[PET-OMAD-S (machine-learned potential)] NbWMo2Si8 in I-4m2: volume = 13.6 Å³/atom
[PBE+D3(BJ)] LiBiO₂ in P4mm, No. 99, (100)-plane biaxial strain: +3%: static permittivity = 19.3